Calculated properties

Formula & Symmetry & System & Method & Remark & Result \\
\hline
trigonal CoCu$_2$Pt$_3$ & P3m1, No. 156 & biaxial ε$_∥$ = -3%, (11$\bar{2}$0) plane & EAM (force field) & - & strain energy per atom 19.95 meV/atom; mean biaxial stress (tension positive) -8.114 GPa \\
monoclinic ordered Hf$_{0.25}$Ti$_{0.75}$O$_2$ & Pm, No. 6 & biaxial ε$_∥$ = -1%, (001) plane & DFT-PBEsol & - & strain energy per atom 0.551 meV/atom; mean biaxial stress (tension positive) -0.380 GPa \\
NiCu5Al2 & R-3m & -2% biaxial strain in the (11-20) plane & DFT-PBEsol & doubtful & strain energy per atom 10.16 meV/atom \\
trigonal MoN$_2$Nb & P$\bar{3}$m1, No. 164 & uniaxially strained by +3% along [0001] & MACE-MPA-0 (machine-learned potential) & - & strain energy per atom 21.86 meV/atom; uniaxial normal stress (compression negative) 22.27 GPa \\
wurtzite Si$_{0.5}$Ge$_{0.5}$ & - & uniaxially strained by -2.4% along [11$\bar{2}$0] & Tersoff (force field) & - & strain energy per atom 5.568 meV/atom; uniaxial normal stress (compression negative) -3.444 GPa \\
monoclinic Hf$_2$Se$_5$TeZr & Cm, No. 8 & under biaxial strain of +3% in the (100) plane, other dimensions fixed & PBE+D3(BJ) & - & strain energy per atom 11.28 meV/atom; mean biaxial stress (tension positive) 2.372 GPa \\
hexagonal GaPTa & P$\bar{6}$2m, No. 189 & uniaxially strained by +0.5% along [0001] & MACE-MPA-0 (machine-learned potential) & - & strain energy per atom 0.215 meV/atom; uniaxial normal stress (compression negative) 0.866 GPa \\
trigonal ordered Cd$_{0.5}$Hg$_{0.5}$S$_{0.5}$Se$_{0.5}$ & P3m1, No. 156 & biaxial ε$_∥$ = -3%, (0001) plane & WC & - & strain energy per atom 14.53 meV/atom; mean biaxial stress (tension positive) -2.668 GPa \\
monoclinic ordered NiGe$_{0.25}$Si$_{0.75}$ & Pm, No. 6 & biaxial ε$_∥$ = +1.2%, (010) plane & DFT-PBE & doubtful & strain energy per atom 1.004 meV/atom \\
trigonal C$_6$Si$_5$Sn & P3m1, No. 156 & biaxial ε$_∥$ = +2.4%, (0001) plane & MACE-MPA-0 (machine-learned potential) & - & strain energy per atom 17.98 meV/atom; mean biaxial stress (tension positive) 10.01 GPa \\
Mn2Sb & P4/nmm & +2.25% shear strain between [001] and [110] & SevenNet-l3i5 (machine-learned potential) & not the ground state & strain energy per atom 1.038 meV/atom; σ$_{shear}$ 0.878 GPa \\
AgAlTe2 & I-42d & +1.5% uniaxial strain along [100] & DFT (LDA) & - & strain energy per atom 0.715 meV/atom; uniaxial normal stress (compression negative) 0.532 GPa \\
trigonal ClNZn$_2$ & P3m1, No. 156 & biaxial ε$_∥$ = +3%, (0001) plane & SevenNet-0+D3(BJ) (machine-learned potential) & - & strain energy per atom 17.46 meV/atom; mean biaxial stress (tension positive) 5.224 GPa \\
trigonal BGaP$_2$ & P3m1, No. 156 & uniaxial [0001] strain of +2%, laterally clamped & DFT-PBE & - & strain energy per atom 5.523 meV/atom; uniaxial normal stress (compression negative) 5.463 GPa \\
trigonal SSeW & P$\bar{3}$m1, No. 164 & uniaxially strained by -1.5% along [11$\bar{2}$0] & optB88-vdW & - & strain energy per atom 2.815 meV/atom; uniaxial normal stress (compression negative) -3.118 GPa \\
trigonal ordered Ga$_{0.75}$Al$_{0.25}$As & P3m1, No. 156 & under biaxial strain of +1.5% in the (0001) plane, other dimensions fixed & GFN1-xTB (tight binding) & - & strain energy per atom 4.175 meV/atom; mean biaxial stress (tension positive) 1.814 GPa \\
CsSnI2Br & P4/mmm & +1.6% biaxial strain in the (001) plane & MACE-MPA-0+D3(BJ) (machine-learned potential) & - & strain energy per atom 3.118 meV/atom; mean biaxial stress (tension positive) 0.676 GPa \\
orthorhombic Ga & Cmce, No. 64 & uniaxially strained by +2% along [010] & PET-OMat-S (machine-learned potential) & - & strain energy per atom 1.716 meV/atom; uniaxial normal stress (compression negative) 1.351 GPa \\
rhombohedral ordered InP$_{0.2}$As$_{0.4}$Sb$_{0.4}$ & R3m, No. 160 & biaxial ε$_∥$ = +2%, (0001) plane & MACE-MPA-0 (machine-learned potential) & - & strain energy per atom 7.070 meV/atom; mean biaxial stress (tension positive) 1.766 GPa \\
MgZnO2 & P4/mmm & +1.5% biaxial strain in the (001) plane & LDA+U & - & strain energy per atom 3.743 meV/atom; mean biaxial stress (tension positive) 4.578 GPa \\
rhombohedral ordered Mg$_{0.5}$Zn$_{0.5}$GeO$_3$ & R3, No. 146 & biaxial ε$_∥$ = +3%, (0001) plane & SevenNet-0 (machine-learned potential) & - & strain energy per atom 21.89 meV/atom; mean biaxial stress (tension positive) 11.07 GPa \\
orthorhombic AlHf$_3$N & Cmcm, No. 63 & biaxial ε$_∥$ = +1.5%, (001) plane & PET-OMat-S (machine-learned potential) & - & strain energy per atom 6.590 meV/atom; mean biaxial stress (tension positive) 3.938 GPa \\
trigonal Ge$_{11}$Si & P3m1, No. 156 & uniaxially strained by -1.5% along [11$\bar{2}$0] & Tersoff (force field) & - & strain energy per atom 2.270 meV/atom; uniaxial normal stress (compression negative) -2.151 GPa \\
hexagonal MoN$_6$Nb$_2$Ta$_2$V & P$\bar{6}$, No. 174 & uniaxially strained by +2% along [0001] & PET-OMAD-S (machine-learned potential) & - & strain energy per atom 6.662 meV/atom; uniaxial normal stress (compression negative) 9.916 GPa \\